Ag₂Zn₃Al₄ [P3m1, trigonal]
functional: r²SCAN
Bader volume averaged over Ag sites: 18.3 Å^3
Bader volume averaged over Zn sites: 15.9 Å^3
Bader volume averaged over Al sites: 15.0 Å^3